First-principles data

Ta2MnZn2O8 (space group C2/c); r²SCAN+U; elastic shear modulus: 52 GPa; tensile modulus: 140 GPa